tetragonal-phase (P4mm) PbTiO₃ (001) capacitor with a SrO-ended SrRuO₃(001) lower electrode and an Ag(001) upper electrode, shorted, 17 cation planes thick, ending in TiO2, cubic perovskite SrRuO3 and fcc Ag strained to fit the film, abrupt single-domain model, polarized away from the top interface, reached by spontaneous reversal from the opposite polarity, planes counted from the interface that the polarization points away from by r2SCAN+rVV10 (remark: not checked against measurements; the top electrode is strained by up to 5.0%) -> out-of-plane polar cation-anion offset in cation plane 7 0.25 Å, out-of-plane polar cation-anion offset in cation plane 8 0.31 Å, out-of-plane polar cation-anion offset in cation plane 9 0.25 Å, out-of-plane polar cation-anion offset in cation plane 10 0.31 Å, out-of-plane polar cation-anion offset in cation plane 11 0.25 Å, out-of-plane polar cation-anion offset in cation plane 12 0.31 Å
metal–ferroelectric–metal stack (P4mm PbTiO₃ (001) film, RuAl (001) electrodes with Ru termination, short-circuited), 16 cation planes thick, ending in TiO2 below and PbO above, CsCl-type RuAl strained to fit the film, abrupt single-domain model, polarized away from the top interface, planes counted from the interface that the polarization points away from by r2SCAN+rVV10 (remark: not checked against measurements; the electrode is strained by up to 8.0%) -> out-of-plane polar cation-anion offset in cation plane 7 0.41 Å, out-of-plane polar cation-anion offset in cation plane 8 0.31 Å, out-of-plane polar cation-anion offset in cation plane 9 0.41 Å, out-of-plane polar cation-anion offset in cation plane 10 0.31 Å, out-of-plane polar cation-anion offset in cation plane 11 0.41 Å, out-of-plane polar cation-anion offset in cation plane 12 0.30 Å